Simulation summary

With r2SCAN, we obtain for AgSnF7 (Cm, No. 8) a calculated Kane energy of the transition across the least direct gap of 0.00 eV.
With r²SCAN+rVV10, we obtain for Ge2P2Se6 (Pc, No. 7) (gap: HSE06, wavelength: 589, thickness: 500) a calculated Kane energy of the transition across the least direct gap of 0.12 eV.
With r2SCAN, we obtain for cesium trifluoride (CsF3) (R-3m, No. 166) a calculated Kane energy of the transition across the least direct gap of 0.00 eV.
With r2SCAN, we obtain for dipotassium ditelluride (KTe) (P63/mmc, No. 194) a calculated Kane energy of the transition across the least direct gap of 0.82 eV.
With r2SCAN, we obtain for Y4N2Te3 (C2/m, No. 12) a calculated Kane energy of the transition across the least direct gap of 0.06 eV and a calculated height of the onset of absorption above the band gap of 0.46 eV.
Calculations on LaInO2 (R-3m, No. 166) with r2SCAN yield a calculated Kane energy of the transition across the least direct gap of 1.58 eV.
Calculations on RbInSiO4 (Pna21, No. 33) (gap: HSE06, wavelength: 589, thickness: 500) with r²SCAN+rVV10 yield a calculated Kane energy of the transition across the least direct gap of 0.00 eV.
With r2SCAN, we obtain for α-arsenic telluride (C2/m, No. 12) a calculated Kane energy of the transition across the least direct gap of 2.74 eV and a calculated height of the onset of absorption above the band gap of 0.15 eV.
Calculations on NaSiC2 (P-3m1) (gap: HSE06, wavelength: 589, thickness: 500) with r2SCAN yield a calculated Kane energy of the transition across the least direct gap of 5.58 eV.
With PBE, we obtain for K3ICl4 (P-3m1, No. 164) (gap: HSE06, wavelength: 589, thickness: 500) a calculated Kane energy of the transition across the least direct gap of 0.00 eV.
With r2SCAN, we obtain for Rb3Ga5Al4 (I-4m2) a calculated Kane energy of the transition across the least direct gap of 1.71 eV and a calculated height of the onset of absorption above the band gap of 0.16 eV.
Calculations on Sb(NH2)S (Immm) with r2SCAN yield a calculated Kane energy of the transition across the least direct gap of 5.57 eV and a calculated height of the onset of absorption above the band gap of 0.03 eV.
With r²SCAN+D4, we obtain for tellurantimony (antimony telluride) a calculated Kane energy of the transition across the least direct gap of 0.60 eV and a calculated height of the onset of absorption above the band gap of 0.17 eV.
Calculations on MgTa2O3N2 (C2/m) with r2SCAN yield a calculated Kane energy of the transition across the least direct gap of 0.60 eV.
With r²SCAN+rVV10, we obtain for K2NaPO4 (I-4, No. 82) (gap: HSE06, wavelength: 589, thickness: 500) a calculated Kane energy of the transition across the least direct gap of 0.02 eV.
Calculations on CsBrCl4 (C2/m, No. 12) with r²SCAN+rVV10 yield a calculated Kane energy of the transition across the least direct gap of 0.00 eV.
With r²SCAN+rVV10, we obtain for indium dibromide (InBr2) (Pnna, No. 52) a calculated Kane energy of the transition across the least direct gap of 0.00 eV.
Calculations on K6BaS4 (P42/nmc) (gap: HSE06, wavelength: 589, thickness: 500) with r2SCAN yield a calculated Kane energy of the transition across the least direct gap of 0.00 eV.
With r²SCAN+rVV10, we obtain for α-palladium(II) chloride a calculated Kane energy of the transition across the least direct gap of 0.03 eV.
Calculations on Ba3GeS5 (Pnma) with r²SCAN+rVV10 yield a calculated Kane energy of the transition across the least direct gap of 0.01 eV.
With r2SCAN, we obtain for InSn2F5 (P-1) (gap: G0W0, wavelength: 589, thickness: 500) a calculated Kane energy of the transition across the least direct gap of 1.90 eV.
Calculations on Li4Mg2ON2 (P3m1) with r²SCAN+rVV10 yield a calculated Kane energy of the transition across the least direct gap of 0.60 eV.
Calculations on In3SnPSe3 (P3m1, No. 156) with r2SCAN yield a calculated Kane energy of the transition across the least direct gap of 3.03 eV.
Calculations on LiMg2TcN4 (Pna21, No. 33) with r2SCAN yield a calculated Kane energy of the transition across the least direct gap of 0.30 eV.